| formula | space group | system | functional | Bader charge of Re (at the transition state) [e] | magnetic moment of Re (at the transition state) [μB] | relaxation volume (at the transition state) [Å³] | shortest Re-Si distance (at the transition state) [Å] | shortest Re-Mo distance (at the transition state) [Å] |
|---|---|---|---|---|---|---|---|---|
| Mo3Si | Pm-3n | Re interstitial migration | DFT (r2SCAN) | -1.11 | 0 | 27.6 | 2.18 | 2.31 |